* Ge4SnSiN8 (P1): GLLB-SC (remark: doubtful) reciprocal of the direction-averaged inverse hole effective mass 1.485 m_e